* cubic Ni3CuN (nickel copper nitride) (Pm-3m), compare: elements: DFT-LDA theoretical band gap in LDA 0.00 eV; vs experiment: band gap = 0 eV (perovskite, a metal, no gap)